DFT results

Cu2MgNd2 (space group P4/mbm) / r²SCAN / colour CIELAB (L*) 78 / colour CIELAB (a*) 4 / colour CIELAB (b*) 5 / colour CIELAB (C*) 6
Pt2RuV (space group Pmmn) / r2SCAN+SOC / magnetic anisotropy constant 2.90 MJ/m³ / magnetic anisotropy energy 0.52 meV per magnetic atom / spin magnetisation 0.13 T
Ca6In5 (space group Immm) / r²SCAN / electrons per atom (filled shells, In 5s) 1.6 / band centre from the Fermi level (filled shells, In 5s) -5.20 eV / electrons per atom (filled shells, In 5p) 2.9 / band centre from the Fermi level (filled shells, In 5p) -1.36 eV
HgGe2Br4 (space group Cm) / r2SCAN+rVV10 / electron mass (at 18° from a) 0.38 m_e / electron mass (along b) 0.65 m_e / electron mass (at 18° from the normal to the ab plane) 1.7 m_e
Cs5IO6 (space group C2/m) / r²SCAN / hole mass (at 3° from [101]) 2.8 m_e / hole mass (at 6° from [10−1]) 12 m_e / hole mass (along b) 19 m_e
RuHoSi (space group Pnma) / r²SCAN / formation energy -0.91 eV per atom
RuTl2Br6 (space group C2/m) / r2SCAN+rVV10 / electron mass (at 4° from the normal to the bc plane) 3.7 m_e / electron mass (along b) 4.8 m_e / electron mass (at 4° from c) 6.0 m_e
MnNaCsCl4 (space group P21/m) / r2SCAN+U+rVV10 / energy above hull 90 meV/atom / density 2.86 g/cm³
TaNiRh2 (space group P4/mmm) / r²SCAN / colour CIELAB (L*) 83 / colour CIELAB (a*) -2 / colour CIELAB (b*) 0.00 / colour CIELAB (C*) 2
AlRhRuMn (space group F-43m) / r²SCAN / nearest neighbours (Mn–Rh) 2.59 Å / nearest neighbours (Mn–Ru) 2.59 Å / nearest neighbours (Ru–Al) 2.59 Å
C8H8BrNO4S (space group P-1) / r2SCAN+rVV10 / mean Bader basin volume (C) 9.5 Å³ / mean Bader basin volume (H) 4.9 Å³ / mean Bader basin volume (O) 16.8 Å³ / mean Bader basin volume (N) 12.1 Å³ / mean Bader basin volume (S) 5.4 Å³ / mean Bader basin volume (Br) 36.6 Å³
YCsSe4 (space group P4/nbm) / r2SCAN+rVV10 shifted to the HSE06 gap / calculated onset above band gap 1.21 eV / onset of direct absorption at 10 per μm 2.76 eV / direct absorption at 589 nm 0.00 per μm / efficiency of an ideal solar cell 0.5 μm thick by direct absorption 5.8 %